Task: estimate the DFT-r2SCAN result for Ag2Au3Al (Cmmm).
Answer: intraband plasma frequency 7.27 eV, square root of the mean-square Fermi velocity 11.3 ×10⁵ m/s, product of resistivity and mean free path 10.7 ×10⁻¹⁶ Ω m², minimum unscreened plasma frequency 7.04 eV, largest intraband plasma frequency 7.52 eV and resistivity–mean free path product along the best axis 9.99 ×10⁻¹⁶ Ω m²

Q: What does DFT-r2SCAN give for tetragonal Sn4Zn3ScSr2 (P-4m2, tetragonal)?
A: The intraband plasma frequency is 4.39 eV, the square root of the mean-square Fermi velocity is 7.32 ×10⁵ m/s, the product of resistivity and mean free path is 24.4 ×10⁻¹⁶ Ω m², the minimum unscreened plasma frequency is 1.32 eV, the largest intraband plasma frequency is 5.29 eV and the resistivity–mean free path product along the best axis is 17.7 ×10⁻¹⁶ Ω m².